SiN(a) → N(a) + Si(a) dissociation step on the Rh(111) facet by RPBE//rev-vdW-DF2 → activation barrier from the adsorbed reactant 0.29 eV
the reaction CH2CH(C)O* → CH2CHO* + C* on Mo(321) by r2SCAN+rVV10//rev-vdW-DF2 (remark: the same calculation in rev-vdW-DF2 missed its lab check) → activation barrier from the adsorbed reactant 0.60 eV
Ru(cyclo-CCH2CH2CHCHCH2CH2CH)* → Ru* + cyclo-CCH2CH2CHCHCH2CH2CH* on Ru(0001) by r2SCAN+rVV10//rev-vdW-DF2 (remark: the same calculation in rev-vdW-DF2 missed its lab check; only an estimate, as no saddle converged) → activation barrier from the adsorbed reactant 1.01 eV
reaction Ti(N(CH3)2)2Cl2* → Ti(CH3NCH2)(N(CH3)2)Cl2* + H* on Si-terminated C54-TiSi2(111) by optB88-vdW//rev-vdW-DF2 (remark: the same calculation in rev-vdW-DF2 missed its lab check; the barrier may be too low, as DFT didn't follow the whole path) → activation barrier from the adsorbed reactant 1.37 eV, energy of the transition state relative to the gas-phase reactant -0.46 eV
formation of adsorbed 1,3-cyclohexadiene and O* from cyclo[CH(O)CHCH2CH2CHCH]* on Ir(111), chd: 1,3-cyclohexadiene by RPBE//rev-vdW-DF2 → activation barrier from the adsorbed reactant 1.07 eV
CH3NCH2* → CH2NCH2* + H* on the Mo/Si-terminated (110) surface of tetragonal MoSi2 by r2SCAN+rVV10//rev-vdW-DF2 (remark: the same calculation in rev-vdW-DF2 missed its lab check) → activation barrier from the adsorbed reactant 0.98 eV, energy of the transition state relative to the gas-phase reactant -1.38 eV